aqueous Si-N bond scission in Si(NH2)3-NH2 (a cluster representing silicon nitride) by H3PO4 in the presence of H3O⁺, 3 more waters included explicitly, 1 mol dm⁻³ etchant with its components already associated, proceeds associatively | PBE0-D3(BJ)/SMD//B3LYP-D4 (remark: this method missed its lab check) | Gibbs energy of the reactant complex relative to the separated reactants (25 °C) -63.2 kJ/mol | Gibbs energy of the first transition state relative to the separated reactants (Si-O forms, 25 °C) -41.7 kJ/mol | Gibbs energy of the first intermediate relative to the separated reactants (adduct, 25 °C) -77.9 kJ/mol | Gibbs energy of the second intermediate relative to the separated reactants (adduct, 25 °C) -64.7 kJ/mol | Gibbs energy of the second transition state relative to the separated reactants (4 H transfers, 25 °C) -67.1 kJ/mol | Gibbs energy of the third intermediate relative to the separated reactants (adduct, 25 °C) -139.0 kJ/mol
aqueous oxidation of the Si-H bond of SiH-H on an edge of a ten-atom cage cut from silicon and capped with H, as on a (100) face (a cluster model of silicon) by H2O2, 3 additional explicit water molecules, 1 M etchant, stepwise oxidation | ωB97M-V/SMD//B3LYP-D4 (remark: this method missed its lab check) | Gibbs energy of the reactant complex relative to the separated reactants (25 °C) 29.4 kJ/mol | Gibbs energy of the intermediate relative to the separated reactants (adduct, 25 °C) 103.2 kJ/mol | Gibbs energy of the second transition state relative to the separated reactants (H-O forms, Si-H breaks and O-O breaks, 25 °C) 137.2 kJ/mol | Gibbs energy of the product complex relative to the separated reactants (25 °C) -388.4 kJ/mol